Computed values

H2InPO5 (100) (P-1, no. 2), thickness t = 10.4 Å / HSE06 / theoretical band-gap energy 3.47 eV
Ga4InNAs4 (R3m, no. 160), neutral V_Ga defect (site 1 of 4), 40 atoms per supercell / LDA / theoretical E_LUMO − E_HOMO 0.000 eV
ordered Zr1.25Ti0.75N (Pmm2, no. 25), neutral V_N defect (site 3 of 4), 36 atoms per supercell / r²SCAN / average outward breathing displacement of the defect's nearest neighbours 0.062 Å / maximum atomic displacement in the host lattice 0.118 Å
SiP (silicon phosphide) (R3m, no. 160), sheet, 4 ML / r2SCAN+D3(BJ) / cleaving energy 0.33 J/m2
Ti3B2 (P4/mbm, no. 127) / PBEsol / electronic density of states near the Fermi level (within about 0.4 eV) 0.946 states/eV per atom
Ag5Cu6Al (Cm) / r²SCAN (remark: doubtful) / electronic density of states near the Fermi level (within about 0.4 eV) 0.262 states/eV per atom
delafossite ScCuO2 (R-3m), As substituting for O, 3.85% As / optPBE-vdW / total spin moment ms of the cell 0.998 μ_B / maximum local spin moment 0.167 μ_B
RhAgRb2Cl6 (P-3m1, no. 164) / PBEsol / volume per atom 27.3 Å³/atom
ordered Al0.5In1.5O3 (Imm2, no. 44) / HSEsol (remark: doubtful: it includes the strain energy of another functional's geometry) / energy relative to the composition-weighted average of Al2O3 and In2O3 in their P63/mmc forms 161.6 meV/atom
AlCu8 (I4/mmm, no. 139) / EAM (force field) / c44 83.24 GPa / isotropic Poisson ratio (VRH) 0.342 / vL (polycrystal) 5.070 km/s / polycrystalline transverse sound velocity 2.485 km/s / ΘD (elastic) 363.3 K
Pt2CoFe (Cm, no. 8) / EAM (force field) (remark: without LO-TO splitting) / highest optical phonon frequency at Γ 255 cm^-1
Bi2SbGaTe6 (Pm, no. 6), sheet, number of layers: 1 / HSE06 / theoretical smallest direct gap 1.004 eV
Nb2AlC MAX phase (P63/mmc), Ru substituting for Al, 1 in 8 / PBEsol / electronic density of states near the Fermi level (within about 0.4 eV) 0.444 states/eV per atom
Y2RhSi2, (100) film, about 13 Å thick (on the ordered crystal's own axes), with La for the outermost Y / AM05 / electronic density of states near the Fermi level (within about 0.2 eV) 0.650 states/eV per atom
SnIn2GeTe4 (P2/m, no. 10), neutral V_Ge defect, 32 atoms per supercell / BLYP / electronic density of states near the Fermi level (within about 0.4 eV) 0.407 states/eV per atom
Ru3TiO8 (P2/m, no. 10), neutral V_O defect (site 1 of 4), 48 atoms per supercell / PBEsol / electronic density of states near the Fermi level (within about 0.4 eV) 0.639 states/eV per atom
NpNaCO5 (100) (Pmn21, no. 31), thickness t = 9.7 Å / HSE06 / electron affinity (EA) 2.24 eV
CuPt2Co (R3m, no. 160) / EAM (force field) (remark: without LO-TO splitting) / highest optical phonon frequency at Γ 266 cm^-1
CdMg3AsSe2I (P1, no. 1) / PBEsol / energy relative to the composition-weighted average of Cd4AsSe2I and Mg4AsSe2I in their I-4 forms -3.471 meV/atom
Lu4Te3S4 (C2/m) / PBEsol / volume per atom 25.2 Å³/atom
MgCrF6 (P312) / HSE06 / theoretical E_LUMO − E_HOMO 2.941 eV / maximum local spin moment 1.746 μ_B
SrH4N2 (110) (I41/amd, no. 141), thickness t = 5.8 Å / HSE06 / surface energy σ 0.32 J/m2
hexagonal yttrium disilicide (10-11), thickness t = 15.7 Å / r2SCAN+SOC / vacuum work function 4.07 eV [expt.: YSi2 (phase not stated): work function 3.26 eV]
HfMnPd14 (P4/mmm), neutral Pd vacancy (site 2 of 5), 32-atom cell / PBEsol / electronic density of states near the Fermi level (within about 0.4 eV) 1.077 states/eV per atom / near-EF spin polarization -0.07 % / total spin moment ms of the cell 9.573 μ_B / maximum local spin moment 3.897 μ_B
Ni15Fe4Mn (P4/mmm, no. 123), Mo_Fe defect (site 1 of 2), dopant: Mo, 12.5% / r2SCAN+rVV10 / electronic density of states near the Fermi level (within about 0.4 eV) 0.605 states/eV per atom / near-EF spin polarization -38.33 % / total spin moment ms of the cell 49.55 μ_B / maximum local spin moment 3.727 μ_B
Ti8Ta (I4/mmm) / r²SCAN / volume per atom 17.4 Å³/atom
ordered Na0.25Li0.75O (Cm, no. 8) / PBEsol+D3 / volume per atom 10.1 Å³/atom
Ca2SnO4 (calcium orthostannate) (Pbam, no. 55), (100) face, thickness t = 8.6 Å / optB88-vdW (remark: doubtful: it includes the strain energy of another functional's geometry) / surface energy σ 1.90 J/m2
CaCu2GaGe (Imm2), (100) surface, 12.0 Å film / MACE-MPA-0 (machine-learned potential) / surface energy σ 0.88 J/m2
YNa2KCl6 (R3, no. 146), neutral V_Cl defect (site 1 of 2), 30-atom supercell, elemental reference states / r²SCAN / formation energy E_f 4.87 eV
Sn2InSbSe5 (Cmc21), sheet, 1 layer / HSE06 / theoretical band-gap energy 1.61 eV
AgMg5Ba6 (Cmmm, no. 65) / N12 (remark: doubtful: it includes the strain energy of another functional's geometry) / formation energy -0.01 eV per atom